We ran r2SCAN meta-GGA on the Σ11 (332)[1-10] symmetric tilt grain boundary in bcc Mo (pulled along its normal at 0 K with the lateral lattice held, 38-site bicrystal 4.5 Å across at its narrowest with boundaries 13 Å apart) (remark: not checked against measurements) and found that its change in the ideal tensile strength from the perfect crystal's (that being pulled the same way in its smallest cell) is -40.6 %.